Computed values

Sr3LaSi8 (No. 21)
functional: LDA
average distance from La to its 12 nearest neighbors: 3.222 angstrom